{"formula": "reaction 4 [Al(N(CH3)2)3]2(g) + Ta(CH3)3Cl2(g) → Al3Ta(s) + 3 Al(N(CH3)2)2(CH3)(g) + 2 Al(N(CH3)2)2Cl(g) + 7 HN(CH3)2(g) + 7 CH3NCH2(g)", "xc": "ωB97M(2) with measured sublimation enthalpies and rev-vdW-DF2's formation energy of the solid", "remark": "the same calculation in ωB97M-V missed its lab check", "ΔH_r at 298 K [eV]": 17.49}
{"formula": "the reaction NbCp(CO)4(g) + 11/3 SiH2I2(g) → NbSi2(s) + 5/3 SiI4(g) + 5/3 CH3CCH(g) + 4 CO(g) + 5/2 H2(g) + 2/3 HI(g)", "xc": "ωB97M(2) with measured sublimation enthalpies and rev-vdW-DF2's formation energy of the solid", "remark": "the same calculation in ωB97M-V missed its lab check", "ΔH_r at 298 K [eV]": 2.87}
{"formula": "reaction Ru(tmm)(CO)3(g) + 3 O2(g) → Ru(s) + 2 CO2(g) + 5 CO(g) + 3 H2(g)", "case": "tmm: trimethylenemethane", "xc": "ωB97M-V with measured sublimation enthalpies", "remark": "this method missed its lab check", "ΔH_r at 298 K [eV]": -9.99}
{"formula": "the reaction 4/3 AlH3(N(CH3)3)(g) + IrCl(CO)3(g) → IrAl(s) + 1/3 AlCl3(g) + 4/3 N(CH3)3(g) + 3 CO(g) + 2 H2(g)", "xc": "CCSD(T) with measured sublimation enthalpies and rev-vdW-DF2's formation energy of the solid", "ΔH_r at 298 K [eV]": -1.45}
{"formula": "reaction MoCp(CO)2(NO)(g) + 2 O3(g) → Mo(s) + 3 CO2(g) + HCN(g) + 3 CO(g) + 2 H2(g)", "xc": "ωB97M-V with measured sublimation enthalpies", "remark": "this method missed its lab check", "ΔH_r at 298 K [eV]": -16.19}
{"formula": "reaction 3 Mo((CH3)3CN)2(N(CH3)2)2(g) + SiH3CH3(g) → Mo3Si(s) + 6 CH3C(CH2)CH3(g) + 6 CH3NCH2(g) + HCN(g) + 17/2 H2(g) + 5/2 N2(g)", "xc": "ωB97M(2) with measured sublimation enthalpies and rev-vdW-DF2's formation energy of the solid", "remark": "the same calculation in ωB97M-V missed its lab check", "ΔH_r at 298 K [eV]": 8.37}
{"formula": "net deposition reaction MoF₆ (g) + 7⁄2 SiH₃N(CH₃)₂ (g) -> MoSi₂ (s) + 3⁄2 SiF₄ (g) + 7⁄2 HN(CH₃)₂ (g) + 7⁄2 H₂ (g)", "xc": "ωB97M(2) with measured sublimation enthalpies and rev-vdW-DF2's formation energy of the solid", "remark": "the same calculation in ωB97M-V missed its lab check", "ΔH_r at 298 K [eV]": -8.81}
{"formula": "the reaction Ni(EtCp)2(g) + Si2H6(g) → NiSi2(s) + 2 cyclo[C(CCH2)CHCHCHCH](g) + 6 H2(g)", "xc": "ωB97M-V with measured sublimation enthalpies and rev-vdW-DF2's formation energy of the solid", "remark": "this method missed its lab check", "ΔH_r at 298 K [eV]": 3.65}
{"formula": "the reaction RhH(PF3)4(g) → Rh(s) + 4 PF3(g) + 1/2 H2(g)", "xc": "ωB97M-V with measured sublimation enthalpies", "remark": "this method missed its lab check", "ΔH_r at 298 K [eV]": 1.48}
{"formula": "reaction WCl5(g) + 9 SiH3Cl(g) → WSi2(s) + 7 SiCl2(g) + 27/2 H2(g)", "xc": "ωB97M-V with measured sublimation enthalpies and rev-vdW-DF2's formation energy of the solid", "remark": "this method missed its lab check", "ΔH_r at 298 K [eV]": 4.31}
{"formula": "reaction Co(tmeda)Cl2(g) + 8/3 SiH4(g) → CoSi2(s) + tmeda(g) + 2/3 SiHCl3(g) + 5 H2(g)", "case": "tmeda: tetramethylethylenediamine", "xc": "ωB97M(2) with measured sublimation enthalpies and rev-vdW-DF2's formation energy of the solid", "remark": "the same calculation in ωB97M-V missed its lab check", "ΔH_r at 298 K [eV]": -1.82}
{"formula": "reaction Ni(iPr-dad)2(g) + 3 Al(N(CH3)2)3(g) → NiAl3(s) + 3 HN(CH3)2(g) + 6 CH3CCH(g) + 10 HCN(g) + 31/2 H2(g)", "case": "iPr-dad: 1,4-diisopropyl-1,4-diazabutadiene", "xc": "ωB97M-V with measured sublimation enthalpies and rev-vdW-DF2's formation energy of the solid", "remark": "this method missed its lab check", "ΔH_r at 298 K [eV]": 29.26}
{"formula": "reaction TaCp(CO)4(g) + 2 SiHCl3(g) + 9/2 H2(g) → TaSi2(s) + 5/2 C2H4(g) + 4 CO(g) + 6 HCl(g)", "xc": "ωB97M(2) with measured sublimation enthalpies and rev-vdW-DF2's formation energy of the solid", "remark": "the same calculation in ωB97M-V missed its lab check", "ΔH_r at 298 K [eV]": 5.95}
{"formula": "reaction RhH(PF3)4(g) + 1/2 Si2H6(g) → RhSi(s) + 4 PF3(g) + 2 H2(g)", "xc": "ωB97M(2) with measured sublimation enthalpies and rev-vdW-DF2's formation energy of the solid", "remark": "the same calculation in ωB97M-V missed its lab check", "ΔH_r at 298 K [eV]": 0.23}
{"formula": "reaction RuH₂(PF₃)₄(gas) + 6 Al(C₂H₅)₃(gas) ⟶ RuAl₆(solid) + 4 PF₃(gas) + 18 C₂H₄(gas) + 10 H₂(gas)", "xc": "ωB97M-V with measured sublimation enthalpies and rev-vdW-DF2's formation energy of the solid", "remark": "this method missed its lab check", "ΔH_r at 298 K [eV]": 14.99}
{"formula": "reaction Ir(CH2CHCHCH2)Cp(g) + 1/4 N2H4(g) → Ir(s) + CpH(g) + CH2CHCHCH2(g) + 1/4 N2(g)", "xc": "ωB97M-V with measured sublimation enthalpies", "remark": "this method missed its lab check", "ΔH_r at 298 K [eV]": -0.44}
{"formula": "reaction 6 Pt(CH3)2(cod)(g) + 5 SiHCl3(g) → Pt6Si5(s) + 6 CH2CHCCH(g) + 12 C2H2(g) + 7 H2(g) + 12 CH3(g) + 15 HCl(g)", "case": "cod: 1,5-cyclooctadiene", "xc": "ωB97M-V with measured sublimation enthalpies and rev-vdW-DF2's formation energy of the solid", "remark": "this method missed its lab check", "ΔH_r at 298 K [eV]": 60.59}
{"formula": "reaction 2 Ni(CO)4(g) + 1/2 Si2H6(g) → Ni2Si(s) + 8 CO(g) + 3/2 H2(g)", "xc": "ωB97M(2) with measured sublimation enthalpies and rev-vdW-DF2's formation energy of the solid", "remark": "the same calculation in ωB97M-V missed its lab check", "ΔH_r at 298 K [eV]": 6.11}
{"formula": "reaction Ti(N(CH3)2)4(g) + 4 SiHCl3(g) → TiSi2(s) + 2 SiCl4(g) + 4 CH3NCH2(g) + 2 H2(g) + 4 HCl(g)", "xc": "CCSD(T) with measured sublimation enthalpies and rev-vdW-DF2's formation energy of the solid", "ΔH_r at 298 K [eV]": 7.01}
{"formula": "the reaction 11/2 [Al(N(CH3)2)3]2(g) + 2 TaF5(g) → Ta2Al(s) + 10 Al(N(CH3)2)2F(g) + 13 CH3NCH2(g) + 13/2 H2(g)", "xc": "ωB97M-V with measured sublimation enthalpies and rev-vdW-DF2's formation energy of the solid", "remark": "this method missed its lab check", "ΔH_r at 298 K [eV]": 25.51}
{"formula": "reaction Ti(N(CH3)2)4(g) + 3/2 [AlCl3]2(g) + 5/2 H2(g) → Al3Ti(s) + 4 CH3NCH2(g) + 9 HCl(g)", "xc": "CCSD(T) with measured sublimation enthalpies and rev-vdW-DF2's formation energy of the solid", "ΔH_r at 298 K [eV]": 15.74}
{"formula": "the reaction Sc(Me-amd)Cp2(g) + 4 [Al(CH3)2Cl]2(g) → Al3Sc(s) + AlCp(g) + 4 Al(CH3)Cl2(g) + 17/5 CpH(g) + CH3NCCH2(g) + HCN(g) + 59/5 H2(g)", "case": "Me-amd: N,N'-dimethylacetamidinate", "xc": "ωB97M-V with measured sublimation enthalpies and rev-vdW-DF2's formation energy of the solid", "remark": "this method missed its lab check", "ΔH_r at 298 K [eV]": 18.83}
{"formula": "reaction 7/6 [Al(N(CH3)2)3]2(g) + TiBr4(g) → TiAl(s) + 4/3 AlBr3(g) + 7/2 HN(CH3)2(g) + 7/2 CH3NCH2(g)", "xc": "ωB97M(2) with measured sublimation enthalpies and rev-vdW-DF2's formation energy of the solid", "remark": "the same calculation in ωB97M-V missed its lab check", "ΔH_r at 298 K [eV]": 7.81}
{"formula": "the reaction 3 Rh(C2H4)2Cp(g) + 2 Si2H6(g) → Rh3Si4(s) + 3 CpH(g) + 6 C2H4(g) + 9/2 H2(g)", "xc": "ωB97M(2) with measured sublimation enthalpies and rev-vdW-DF2's formation energy of the solid", "remark": "the same calculation in ωB97M-V missed its lab check", "ΔH_r at 298 K [eV]": -4.63}